Simulation summary

- Ag$_{2}$BaGeIn (Imm2): r²SCAN average Ba Bader charge 1.28 e, average Ag Bader charge -0.37 e, average In Bader charge 0.15 e, average Ge Bader charge -0.69 e
- BNi$_{6}$Zn$_{2}$ (Fm$\bar{3}$m): r²SCAN CIELAB lightness L* 82, a* 0.00, b* (CIELAB color) 11, C*$_{ab}$ 11
- CuRbSe$_{3}$U (Cmcm): r²SCAN+rVV10 electron mass parallel to the c-axis 1.2 m_e, m$_{e}$*[100] 5.9 m_e
- C$_{3}$Ga$_{3}$Mo$_{2}$Sc$_{4}$ (C2/c): r²SCAN single-crystal elastic constant C11 244 GPa, single-crystal elastic constant C12 76.2 GPa, single-crystal elastic constant C13 85.2 GPa, single-crystal elastic constant C22 241 GPa, single-crystal elastic constant C23 82.2 GPa, single-crystal elastic constant C33 239 GPa
- CaPd$_{2}$Sn$_{2}$ (C2/m): r²SCAN Pd 4d orbital occupancy per atom 9.4, barycentre of the filled part of the Pd 4d band referenced to the Fermi energy -3.26 eV, Sn 5s orbital occupancy per atom 1.5, barycentre of the filled part of the Sn 5s band referenced to the Fermi energy -7.57 eV, Sn 5p orbital occupancy per atom 3.0, barycentre of the filled part of the Sn 5p band referenced to the Fermi energy -2.93 eV
- Cd$_{3}$Cs$_{2}$F$_{12}$Sc (R$\bar{3}$m): r²SCAN spin polarisation of the current -41 %
- Co4As3P (Pm): r²SCAN average Co Bader charge 0.20 e, average As Bader charge -0.17 e, average P Bader charge -0.32 e
- Br$_{2}$Te$_{5}$ (C2/c): r²SCAN+rVV10 Bader volume averaged over Te sites 34.2 Å3, Bader volume averaged over Br sites 34.8 Å3
- Ca$_{6}$OPt$_{2}$ (P2$_{1}$/c): r²SCAN mean atomic volume 25.3 Å^3/atom
- Ba2AcNpN4 (P2/m): r²SCAN distance between the nearest neptunium and nitrogen atoms 2.10 angstrom, distance between the nearest actinium and nitrogen atoms 2.64 angstrom, distance between the nearest barium and nitrogen atoms 2.83 angstrom
- RuSc$_{2}$Sn$_{2}$ (C2/m): r²SCAN Sc 3d orbital occupancy per atom 1.8, barycentre of the filled part of the Sc 3d band referenced to the Fermi energy -1.71 eV, Ru 4d orbital occupancy per atom 7.6, barycentre of the filled part of the Ru 4d band referenced to the Fermi energy -1.97 eV, Sn 5s orbital occupancy per atom 1.4, barycentre of the filled part of the Sn 5s band referenced to the Fermi energy -7.80 eV
- AgCu$_{2}$Pt$_{9}$ (P4/mmm): r²SCAN partial DOS of Pt 5d states at E$_{F}$ per eV and Pt atom 0.80, partial DOS of Cu 3d states at E$_{F}$ per eV and Cu atom 0.27, partial DOS of Ag 4d states at E$_{F}$ per eV and Ag atom 0.12
- Ba3U4N9 (R-3m): r²SCAN Fermi-level density of states g(E$_{F}$) in the presence of SOC 0.27 per eV per atom
- Ag5GaTe6 (C2/m): r²SCAN+rVV10 reflectance (λ = 450 nm) 32 %, reflectance (λ = 550 nm) 38 %, reflectance (λ = 633 nm) 47 %, reflectance (λ = 650 nm) 50 %
- AlAu$_{4}$CaY$_{2}$ (R$\bar{3}$m): r²SCAN Fermi-level density of states g(E$_{F}$) in the presence of SOC 0.47 per eV per atom
- CoRhSn$_{2}$Ta$_{2}$ (Pm): HSE06 calculated direct band gap 1.39 eV, calculated electronic band gap E$_{g}$ with SOC included 1.19 eV, calculated min. direct gap (incl. SOC) 1.31 eV